Computed values

At the GGA-PBEsol level, magnesium at the palladium position (next to 5 Pd and 5 Ti) in Pd$_{5}$Ti$_{3}$ in P4/mmm (1 in 20) shows a substitution energy of 0.56 eV.
At the r²SCAN level, Ag substituting for Sn in KSn2I5 in Fmmm (1 in 8) shows a substitution energy of 1.44 eV.
At the HSE level, antimony at the titanium position in AlTi$_{2}$N MAX phase (1 in 16) (remark: doubtful: it includes the strain energy of another functional's geometry) shows a substitution energy of 4.83 eV.
At the r2SCAN+SOC level, lead at the magnesium position (next to 9 In and 3 Mg) in In$_{3}$Mg$_{4}$ in P6$_{3}$/m (1 in 16) (remark: doubtful: it includes the strain energy of another functional's geometry) shows a substitution energy of 0.48 eV.
At the r²SCAN level, zinc at the gallium position (site 1 of 5) in Ga$_{7}$CuBa$_{2}$ in C222 (1 in 21) shows a substitution energy of 0.29 eV.
According to SevenNet-0 (machine-learned potential), Se substituting for Ag in AgAlO2 in Pna21 (1 in 8) has a substitution energy of 1.24 eV.
At the GGA-PBEsol level, Mg substituting for Sn in chalcopyrite CdSnP2 in I-42d (1 in 8) shows a substitution energy of 0.77 eV.
At the GGA-PBEsol level, fluorine at the sulfur position (next to 6 Hf) in ZrHfCS in P$\bar{6}$m2 (1 in 8) shows a substitution energy of 0.29 eV.
According to GGA-PBEsol, bismuth at the aluminum position in Al$_{2}$Ru in I4/mmm (1 in 18) (remark: doubtful: two programs disagree under PBEsol) has a substitution energy of 3.20 eV.
According to rev-vdW-DF2, tungsten at the tantalum position in Ru$_{5}$Nb$_{2}$Ta in Pbam (1 in 4) (remark: doubtful: it includes the strain energy of another functional's geometry) has a substitution energy of 0.96 eV.
According to HSE, antimony at the sulfur position (site 2 of 2) in ScCsS$_{2}$ in R3m (1 in 14) (remark: doubtful: it includes the strain energy of another functional's geometry) has a substitution energy of 3.91 eV.
According to r2SCAN+SOC, tellurium at the sulfur position (next to 6 Pb) in Sn$_{2}$Pb$_{3}$S$_{2}$Se$_{3}$ in R3m (1 in 8) has a substitution energy of 0.52 eV.
According to GGA-PBEsol, copper at the manganese position in Ga$_{2}$Co$_{2}$Ir$_{2}$FeMn in P$\bar{4}$m2 (1 in 4) has a substitution energy of 0.79 eV.
According to DFT-LDA, rubidium at the potassium position in potassium metathioborate in R$\bar{3}$c (1 in 6) (remark: doubtful: it includes the strain energy of another functional's geometry) has a substitution energy of 0.01 eV.
At the N12 level, sulfur at the nitrogen position in Ga$_{2}$In$_{2}$NSb$_{3}$ in C2 (1 in 4) (remark: doubtful: it includes the strain energy of another functional's geometry) shows a substitution energy of -1.17 eV.
According to rev-vdW-DF2, a substitutional carbon dopant in black phosphorus (P) (1 in 24) has a substitution energy of 1.81 eV.
According to r²SCAN, Pb substituting for Sn in AgCu4Sn in F-43m (1 in 4) has a substitution energy of 0.51 eV.
According to PET-OMAD-S (machine-learned potential), N substituting for P (next to 3 Nb and 3 Ta) in TaNbMoP3 in P3m1 (1 in 12) has a substitution energy of 0.97 eV.
At the r2SCAN+SOC level, Nb substituting for Ag in hcp Ag in P63/mmc (1 in 36) shows a substitution energy of 2.04 eV.
At the MACE-MPA-0 (machine-learned potential) level, Fe substituting for Au in NbAu2 in P6/mmm (1 in 18) shows a substitution energy of 0.74 eV.
At the r²SCAN level, manganese at the iron position in FeZr$_{3}$ in P4/mmm (1 in 8) (remark: doubtful) shows a substitution energy of -0.04 eV.
At the r²SCAN level, indium at the lead position in Hg$_{3}$PbTe$_{4}$ in P$\bar{4}$3m (1 in 4) (remark: doubtful) shows a substitution energy of -0.52 eV.
According to SG4, tellurium at the selenium position (site 2 of 2) in Ti$_{3}$S$_{4}$Se$_{2}$ in P3m1 (1 in 8) (remark: doubtful: it includes the strain energy of another functional's geometry) has a substitution energy of 0.59 eV.
At the HSE level, chromium at the iron position in cubic perovskite FeBaO$_{3}$ (1 in 7) (remark: doubtful: it includes the strain energy of another functional's geometry) shows a substitution energy of -3.08 eV.
At the rVV10 level, germanium at the selenium position (site 1 of 4) in 6R-tantalum diselenide (1 in 16) (remark: doubtful: the cells may differ in a second way, such as a distortion that only some of them made, so their differences needn't come from the stated change) shows a substitution energy of 1.99 eV.
At the vdW-DF2 level, tungsten at the chromium position in scheelite-type strontium chromate (1 in 4) (remark: doubtful: it includes the strain energy of another functional's geometry) shows a substitution energy of -1.82 eV.
According to MACE-MPA-0 (machine-learned potential), magnesium at the scandium position in In$_{2}$ScN$_{3}$ in P$\bar{3}$m1 (1 in 4) has a substitution energy of 2.22 eV.
According to GGA-PBEsol, I substituting for Te (site 1 of 5) in Ga7Te10 in R32 (1 in 20) has a substitution energy of 0.43 eV.
At the GGA-PBEsol level, Pt substituting for Mo in TaMoN in P4/nmm (1 in 8) shows a substitution energy of 0.95 eV.
At the TPSS level, tellurium at the iodine position in bismuth selenoiodide in Pnma (1 in 8) (remark: doubtful: it includes the strain energy of another functional's geometry) shows a substitution energy of 1.49 eV.
At the GGA-PBEsol level, Hf substituting for La (13-fold site) in La3Zn2 in I4/mmm (1 in 15) shows a substitution energy of 0.70 eV.
At the r2SCAN+rVV10 level, As substituting for Si in V5Si3 in P63/mcm (1 in 12) shows a substitution energy of 0.13 eV.